1. Al3Ir (P63/mmc): r²SCAN (remark: not checked against measurements) area-normalised bulk conductance in the ballistic limit ([2-1-10] direction, 300 K) 0.235 ×10¹⁵ S/m²